MgCd₂Cl₆ in C2/m, no. 12, 2D form, 1 layer by HSE06+D3 => VBM depth below vacuum 8.91 eV
CdSn₂O₂Br₂ in C2/m, no. 12, 2D form, 2 layers by rVV10 => VBM depth below vacuum 5.91 eV
Al2B2P3As in P3m1, (11-20) surface, 5.3 Å film by PBEsol+D3 => VBM depth below vacuum 4.89 eV
Ag2HfCl6, sheet by LDA => VBM depth below vacuum 7.02 eV
Na₂US₃(010) slab in C2/m, no. 12, 11.9 Å film by HSE => VBM depth below vacuum 5.33 eV
MgCd2SSe2 in Cmc21, (010) surface, 7.3 Å film by GGA-PBEsol => VBM depth below vacuum 5.97 eV
BeSnSb2, (110) film, about 11 Å thick (on the ordered crystal's own axes) by HISS => VBM depth below vacuum 5.01 eV
CsLiCd₃O₄(010) slab in Cm, no. 8, 7.5 Å film by PBEsol+D3(BJ) => VBM depth below vacuum 4.70 eV